First-principles data

| formula | space group | theory | remark | highest optical phonon frequency at Γ [cm⁻¹] |
|---|---|---|---|---|
| InBN2 | P3m1 | vdW-DF-C09 | without LO-TO splitting | 1127 |